Simulation summary

With DFT (r2SCAN), we obtain for an In atom (bonded to 6 O at 2.14 to 2.30 Å) in amorphous In-Zn oxide (In:Zn = 1:2) (defect-free, quenched sample 3) (remark: such values missed their lab check, which had only other elements; a learned potential made the glass) a quadrupole coupling constant C_Q of ¹¹⁵In of 214 MHz and an asymmetry parameter η of the electric field gradient tensor of 0.42.
Calculations on an In atom (bonded to 5 O; 3.71 Å from the defect) at an O vacancy (charge +2; the missing O was bonded to 1 In and 3 Zn; nearest metals Zn at 2.2 Å, Zn at 2.2 Å, In at 2.6 Å, Zn at 2.6 Å and Zn at 3.5 Å) in amorphous In-Zn mixed oxide with a molar In-to-Zn ratio of 1:3 with HSE06 on r2SCAN geometries (remark: such values missed their lab check, which had only other elements; a learned potential made the glass) yield a quadrupole coupling constant C_Q of ¹¹⁵In of 172 MHz.
Calculations on an In atom (bonded to 6 O; 3.12 Å from the defect) at interstitial H (charge +1; as a hydroxyl; nearest metals Ga at 2.6 Å, In at 2.7 Å, In at 2.8 Å, In at 2.8 Å and Ga at 3.1 Å) in amorphous In-Ga mixed oxide with a molar In-to-Ga ratio of 2:1 with LAK on r2SCAN geometries (remark: such values missed their lab check, which had only other elements; a learned potential made the glass) yield a quadrupole coupling constant C_Q of ¹¹⁵In of -221 MHz.
With DFT (r2SCAN), we obtain for an In atom (bonded to 5 O; 3.12 Å from the defect) at interstitial H (charge -1; as a hydroxyl; nearest metals Zn at 2.4 Å, Zn at 2.5 Å, Zn at 2.5 Å, Zn at 2.6 Å and In at 3.0 Å) in amorphous In-Zn mixed oxide with a molar In-to-Zn ratio of 2:1 (remark: such values missed their lab check, which had only other elements; a learned potential made the glass; it may ionize in a larger cell; metals trap two of the electrons, and in HSE06 such forms are almost never as stable as charge +1) a quadrupole coupling constant C_Q of ¹¹⁵In of -303 MHz and an asymmetry parameter η of the electric field gradient tensor of 0.63.
With HSE06 on r2SCAN geometries, we obtain for an In atom (bonded to 6 O; 2.71 Å from the defect) at interstitial H (charge +1; as a hydroxyl; nearest metals In at 2.6 Å, In at 2.7 Å, In at 2.7 Å, Ga at 2.8 Å and In at 3.0 Å) in In-Ga-Zn oxide (amorphous, 3:2:1 metal atomic ratio) (remark: such values missed their lab check, which had only other elements; a learned potential made the glass; the sign means little, as η is near 1) a quadrupole coupling constant C_Q of ¹¹⁵In of -217 MHz.
Calculations on an In atom (bonded to 6 O at 2.07 to 2.48 Å) in In-Ga-Zn oxide (amorphous, 4:1:1 metal atomic ratio) (no defects, quench #7) with HSE06 on r2SCAN geometries (remark: such values missed their lab check, which had only other elements; a learned potential made the glass) yield a quadrupole coupling constant C_Q of ¹¹⁵In of -259 MHz.
Calculations on an In atom (bonded to 6 O; 3.78 Å from the defect) at an O vacancy (charge 0; the missing O was bonded to 3 In; nearest metals In at 2.1 Å, In at 2.2 Å, In at 2.8 Å, In at 3.6 Å and In at 3.6 Å) in In-Ga-Zn oxide (amorphous, 10:1:1 metal atomic ratio) with LAK on r2SCAN geometries (remark: such values missed their lab check, which had only other elements; a learned potential made the glass; it may ionize in a larger cell; includes a lasting rearrangement of the glass) yield a quadrupole coupling constant C_Q of ¹¹⁵In of 150 MHz.
Calculations on an In atom (bonded to 6 O at 2.09 to 2.34 Å) in In-Ga-Zn oxide (amorphous, 2:1:3 metal atomic ratio) (no defects, quench #7) with HSE06 on r2SCAN geometries (remark: such values missed their lab check, which had only other elements; a learned potential made the glass; the sign means little, as η is near 1) yield a quadrupole coupling constant C_Q of ¹¹⁵In of -204 MHz.
Calculations on an In atom (bonded to 6 O at 2.08 to 2.33 Å) in non-crystalline In2O3 (no defects, quench #6) with HSE06 on r2SCAN geometries (remark: such values missed their lab check, which had only other elements; a learned potential made the glass) yield a quadrupole coupling constant C_Q of ¹¹⁵In of -209 MHz.
With DFT (r2SCAN), we obtain for an In atom (bonded to 5 O; 3.19 Å from the defect) at an O vacancy holding one H (charge -1; as H on metal; the missing O was bonded to 3 Ga; nearest metals Ga at 1.6 Å, Ga at 2.1 Å, Ga at 2.9 Å, In at 3.1 Å and In at 3.4 Å) in amorphous In-Ga mixed oxide with a molar In-to-Ga ratio of 1:2 (remark: such values missed their lab check, which had only other elements; a learned potential made the glass; metals trap two of the electrons, and in HSE06 such forms are almost never as stable as charge +1; includes a lasting rearrangement of the glass) a quadrupole coupling constant C_Q of ¹¹⁵In of 278 MHz and an asymmetry parameter η of the electric field gradient tensor of 0.56.
With HSE06 on r2SCAN geometries, we obtain for an In atom (bonded to 5 O at 2.08 to 2.24 Å) in amorphous In-Zn mixed oxide with a molar In-to-Zn ratio of 5:1 (no defects, quench #5) (remark: such values missed their lab check, which had only other elements; a learned potential made the glass) a quadrupole coupling constant C_Q of ¹¹⁵In of 211 MHz.
Calculations on an In atom (bonded to 5 O; 3.92 Å from the defect) at an O vacancy holding one H (charge -1; as H on metal; the missing O was bonded to 2 In, 1 Ga and 1 Zn; nearest metals In at 1.7 Å, Zn at 2.2 Å, Ga at 2.3 Å, In at 3.1 Å and Ga at 3.4 Å) in amorphous In-Ga-Zn oxide (In:Ga:Zn = 2:3:1) with LAK on r2SCAN geometries (remark: such values missed their lab check, which had only other elements; a learned potential made the glass; it may ionize in a larger cell; metals trap two of the electrons, and in HSE06 such forms are almost never as stable as charge +1) yield a quadrupole coupling constant C_Q of ¹¹⁵In of 178 MHz.
With LAK on r2SCAN geometries, we obtain for an In atom (bonded to 5 O; to 6 O without the defect; 2.41 Å from the defect) at an O vacancy (charge 0; the missing O was bonded to 1 In and 3 Zn; nearest metals Zn at 1.5 Å, Zn at 1.6 Å, Zn at 1.6 Å, In at 2.4 Å and Zn at 3.6 Å) in In-Ga-Zn oxide (amorphous, 1:1:4 metal atomic ratio) (remark: such values missed their lab check, which had only other elements; a learned potential made the glass) a quadrupole coupling constant C_Q of ¹¹⁵In of -217 MHz.
With HSE06 on r2SCAN geometries, we obtain for an In atom (bonded to 4 O and 1 H; to 5 O without the defect; 2.01 Å from the defect) at an O vacancy holding two H (charge +2; as one H on metal and a hydroxyl; the missing O was bonded to 3 In and 1 Ga; nearest metals In at 2.0 Å, In at 2.2 Å, Ga at 2.4 Å, In at 2.8 Å and In at 3.8 Å) in amorphous In-Ga mixed oxide with a molar In-to-Ga ratio of 1:1 (remark: such values missed their lab check, which had only other elements; a learned potential made the glass) a quadrupole coupling constant C_Q of ¹¹⁵In of 186 MHz.
With HSE06 on r2SCAN geometries, we obtain for an In atom (neighbours O at 2.09, 2.17, 2.18, 2.19 and 2.25 Å; nearest metal Ga at 3.06 Å; 3.38 Å from the defect) at interstitial H (charge +1; as a hydroxyl; nearest metals Ga at 2.4 Å, Ga at 2.5 Å, In at 2.6 Å, Ga at 2.7 Å and In at 3.0 Å) in In-Ga-Zn oxide (amorphous, 1:2:1 metal atomic ratio) (remark: such values missed their lab check, which had only other elements; a learned potential made the glass; the sign means little, as η is near 1) a quadrupole coupling constant C_Q of ¹¹⁵In of -249 MHz and an asymmetry parameter η of the electric field gradient tensor of 0.98.
With DFT (r2SCAN), we obtain for an In atom (bonded to 5 O and 1 H; to 5 O without the defect; 1.85 Å from the defect) at interstitial H (charge -1; as H on metal; nearest metals In at 1.8 Å, In at 1.9 Å, Zn at 2.9 Å, Zn at 3.0 Å and Zn at 3.2 Å) in amorphous In-Zn mixed oxide with a molar In-to-Zn ratio of 1:1 (remark: such values missed their lab check, which had only other elements; a learned potential made the glass; usually not the lowest form at this charge) a quadrupole coupling constant C_Q of ¹¹⁵In of 202 MHz and an asymmetry parameter η of the electric field gradient tensor of 0.59.
With LAK on r2SCAN geometries, we obtain for an In atom (bonded to 7 O; to 6 O without the defect; 3.09 Å from the defect) at interstitial H (charge -1; as a hydroxyl; nearest metals Zn at 2.6 Å, In at 2.9 Å, In at 2.9 Å, Ga at 3.0 Å and In at 3.1 Å) in amorphous In-Ga-Zn oxide (In:Ga:Zn = 3:1:1) (remark: such values missed their lab check, which had only other elements; a learned potential made the glass; it may ionize in a larger cell; metals trap two of the electrons, and in HSE06 such forms are almost never as stable as charge +1) a quadrupole coupling constant C_Q of ¹¹⁵In of -211 MHz.
With DFT (r2SCAN), we obtain for an In atom (bonded to 6 O; 2.63 Å from the defect) at interstitial H (charge -1; as a hydroxyl; nearest metals Ga at 2.3 Å, Ga at 2.5 Å, Ga at 2.6 Å, Zn at 2.6 Å and In at 2.6 Å) in In-Ga-Zn oxide (amorphous, 2:1:2 metal atomic ratio) (remark: such values missed their lab check, which had only other elements; a learned potential made the glass; metals trap two of the electrons, and in HSE06 such forms are almost never as stable as charge +1; includes a lasting rearrangement of the glass) a quadrupole coupling constant C_Q of ¹¹⁵In of 207 MHz and an asymmetry parameter η of the electric field gradient tensor of 0.52.
Calculations on an In atom (bonded to 5 O; to 6 O without the defect; 3.65 Å from the defect) at an O vacancy (charge +2; the missing O was bonded to 1 In and 2 Ga; nearest metals Ga at 1.7 Å, Ga at 2.2 Å, In at 2.3 Å, Zn at 3.1 Å and In at 3.3 Å) in In-Ga-Zn oxide (amorphous, 2:1:1 metal atomic ratio) with LAK on r2SCAN geometries (remark: such values missed their lab check, which had only other elements; a learned potential made the glass; includes a lasting rearrangement of the glass) yield a quadrupole coupling constant C_Q of ¹¹⁵In of 332 MHz.
Calculations on an In atom (bonded to 6 O; 3.86 Å from the defect) at interstitial H (charge -1; as H on metal; nearest metals In at 1.8 Å, In at 2.0 Å, Ga at 2.9 Å, In at 3.1 Å and In at 3.3 Å) in amorphous In-Ga mixed oxide with a molar In-to-Ga ratio of 3:1 with HSE06 on r2SCAN geometries (remark: such values missed their lab check, which had only other elements; a learned potential made the glass; usually not the lowest form at this charge) yield a quadrupole coupling constant C_Q of ¹¹⁵In of -150 MHz.